With r2SCAN shifted to the HSE06 gap+SOC, we obtain for Ca3PbCl8 (R-3m) an index of refraction at 589 nm for light polarized perpendicular to the c-axis of 1.86 and a real part of the refractive index for E ∥ c at 589 nm of 1.78. With r2SCAN meta-GGA, we obtain for Ca2YBiO6 (R-3) a convex hull distance ΔE_hull of 18 meV per atom, a cohesive energy of 5.40 eV atom⁻¹, a density of 5.51 g/cm^3 and a formation enthalpy with spin-orbit coupling of -2.597 eV atom⁻¹. With r2SCAN meta-GGA, we obtain for Sr3Ac2N4 (C2/m) an unscreened plasma frequency of 0.89 eV, a r.m.s. Fermi speed of 1.97 ×10⁵ m/s, a ρλ of 146 ×10⁻¹⁶ Ω m², a plasma frequency along the direction where it is lowest of 0.57 eV, a largest principal plasma frequency of 1.18 eV and an electrical resistivity times electron mean free path (ρ·λ) for transport along the best axis of 84.7 ×10⁻¹⁶ Ω m². With r2SCAN shifted to the HSE06 gap, we obtain for NaSrAsO4 (Pnma) an a-axis refractive index at 589 nm of 1.64, a b-axis refractive index at 589 nm of 1.62 and a real part of the refractive index for E ∥ c at 589 nm of 1.65. Calculations on Y2RuAuGa4 (Amm2) with r2SCAN meta-GGA yield an imaginary part of the interband dielectric function at 3 eV of 15 and an imaginary part of the interband dielectric function at 5 eV of 9.3. Calculations on SmCu3Fe4O12 (Im-3) with r2SCAN+U yield a ⟨V_Bader⟩(Sm) of 13.9 Å3, a ⟨V_Bader⟩(Cu) of 9.1 Å3, a ⟨V_Bader⟩(Fe) of 7.2 Å3 and a ⟨V_Bader⟩(O) of 10.9 Å3. With r2SCAN meta-GGA, we obtain for HfTa5 (Cmmm) a lightness (L*) of 72, a color coordinate a* of 17, a color parameter b* of 7 and a chroma in the CIE L*a*b* colour space of 18. Calculations on Ba2FeSnO6 (Fm-3m) with r2SCAN+U yield a λ at the reflectance dip of 600 nm and a minimum reflectance of the dip of 2 %. Calculations on CaBiTi(PO4)3 (R3c) with r2SCAN meta-GGA yield an electron occupation of the 3p subshell per phosphorus atom of 1.0, a centroid of the occupied P 3p PDOS (E_VBM = 0) of -5.75 eV, an electron occupation of the 2p subshell per oxygen atom of 5.0 and a centroid of the occupied O 2p PDOS (E_VBM = 0) of -3.55 eV. With r2SCAN+rVV10, we obtain for La2Sn3Bi3 (Pmmm) a spectral reflectance R(λ) at 450 nm of 64 %, a spectral reflectance R(λ) at 550 nm of 66 %, a spectral reflectance R(λ) at 633 nm of 66 % and a spectral reflectance R(λ) at 650 nm of 66 %. With r2SCAN shifted to the HSE06 gap, we obtain for U2TaS6 (P2_1/c) a b-axis refractive index at 589 nm of 2.99, a 589 nm index of refraction with vibration direction nearly normal to (001) of 3.08 and an index of refraction at 589 nm along a principal axis tilted 5° from a of 3.09. Calculations on Ni2CoMn3(PO4)6 (P1) with r2SCAN+U shifted to the HSE06 gap yield a refractive index at 589 nm for light polarized at 47° to b of 2.08, an index of refraction at 589 nm along a principal axis tilted 53° from a of 2.26 and a n(589 nm) at 9° from c of 2.26. With r2SCAN meta-GGA, we obtain for YHf2B6 (P6/mmm) a density of states at the Fermi level of 0.16 per eV per atom. Calculations on K2PdPuO6 (I4/mmm) with r2SCAN meta-GGA yield a Pd magnetic moment of 0.42 Bohr magnetons. Calculations on SrRhBi2 (P4/nmm) with r2SCAN+rVV10 yield an imaginary part of the interband dielectric function at 0.5 eV of 24, an imaginary part of the interband dielectric function at 0.75 eV of 18, an imaginary part of the interband dielectric function at 1 eV of 32, an imaginary part of the interband dielectric function at 1.25 eV of 13, an imaginary part of the interband dielectric function at 1.5 eV of 11 and an imaginary part of the interband dielectric function at 2 eV of 13. With r2SCAN+rVV10, we obtain for Tl3AgPu2Se6 (C2/m) a volume per atom of 28.1 Å^3/atom. Calculations on Y8FeGa2 (C2/m) with r2SCAN meta-GGA yield an electron occupation of the 4p subshell per gallium atom of 2.6 and an occupied Ga 4p band center relative to the Fermi level of -1.80 eV. With r2SCAN+rVV10, we obtain for Y4SnTe3 (Cmmm) a Sn-site V_zz of 0.75 ×10²¹ V/m² and a quadrupole asymmetry parameter for tin of 0.99. Calculations on ScCrRh4Al2 (P4/mmm) with r2SCAN meta-GGA yield an unscreened plasma frequency of 1.51 eV, a r.m.s. Fermi speed of 1.61 ×10⁵ m/s, a ρλ of 42.8 ×10⁻¹⁶ Ω m², a plasma frequency along the direction where it is lowest of 1.29 eV, a largest principal plasma frequency of 1.62 eV and an electrical resistivity times electron mean free path (ρ·λ) for transport along the best axis of 40.4 ×10⁻¹⁶ Ω m². Calculations on Hf2PdCu3 (P4mm) with r2SCAN meta-GGA yield a lightness (L*) of 75, a color coordinate a* of -1, a color parameter b* of 2 and a chroma in the CIE L*a*b* colour space of 2. Calculations on La2NiGaSe5 (Cmc2_1) with r2SCAN meta-GGA yield a m*_DOS (electrons) of 1.5 m0, an effective density of states for electrons at T = 300 K of 4.5e+19 cm^-3, an energy difference from the first conduction band to the next with the same spin of 0.18 eV, a hole effective mass m_p* of 1.4 m0, a density-of-states mass m_d* for holes of 2.4 m0 and a 300 K effective density of valence-band states N_V of 9.6e+19 cm^-3. With r2SCAN+rVV10 shifted to the HSE06 gap, we obtain for C10H8F3LiN4O (P-1) a long-wavelength index of refraction of 1.67, an ε_∞ of 2.77, a n at 589 nm of 1.70, a long-wavelength Δn of 0.300, a birefringence at a wavelength of 589 nm of 0.332 and an Abbe number V_d of 25. Calculations on C12H11F3N6 (P-1) with HSE06 hybrid DFT yield a theoretical minimum vertical gap between the valence and conduction bands of 4.75 eV and a theoretical band gap with SOC of 4.75 eV. With r2SCAN+rVV10, we obtain for Ba3Ga2As4 (C2/m) an imaginary part of the interband dielectric function at 3 eV of 13 and an imaginary part of the interband dielectric function at 5 eV of 11.